DFT results

According to RPBE//rev-vdW-DF2, the reaction Mo(CH$_{2}$CHCH$_{2}$)$_{4}$* + O* → Mo(CH$_{2}$CHCH$_{2}$)$_{3}$(CH$_{2}$CHCH)* + OH* on Mo(110) precovered with 9.1 O per nm² (in-plane cell area 1.75 nm²) (remark: it binds differently on the clean surface; the clean surface's cell may differ in width) has a transition-state destabilisation relative to the clean surface, both energies referenced to the gas (positive = less stable) of 1.78 eV.
At the r²SCAN on HSE06 geometries level, N on O's site next to Ti on Hf's site in HfSiO4 (space group I41/amd) (charge 0, spin 1/2, about Cs symmetry, nucleus: O with 1 Si at 1.62 Å and 2 Hf at 2.11 to 2.26 Å, 2.84 Å from the atom with the most spin, mean of 2 alike) shows a spin-up minus spin-down electron count in the atom's Voronoi cell of 0.014 electrons.